Calculated properties

Task: estimate the PBEsol on HSE06 geometries result for a F–F defect pair (F_O–F_O) in cubic yttrium oxide (charge +1, spin 1/2, about C1 symmetry, nucleus: Y with 4 O at 2.19 to 2.30 Å and 2 F at 2.32 to 2.42 Å, with the most spin) (remark: hardly checked against measurements for such a metal; this charge is never the stable one; the orbital term is left out, and may be large; the isotropic part lacks core polarization).
Answer: isotropic ⁸⁹Y hyperfine coupling a -44.9 MHz and axial ⁸⁹Y hyperfine coupling b (A∥ = a + 2b) -3.69 MHz